DFT results

baddeleyite-type HfO₂, arsenic at the oxygen position, 4-fold Hf-coordinated O site, mean distance 2.20 Å, total magnetic moment 1 μB for q = +4 and 0 μB for q = +3 | HISS (remark: it has rearranged away from the named sites; one charge is never the lowest (negative U); an unsure charge correction; the host also self-traps holes; such values missed their lab check) | vertical emission energy for radiative hole capture at charge state +3 1.00 eV | vertical optical ionization energy, hole to the valence band, initial charge state +4 2.97 eV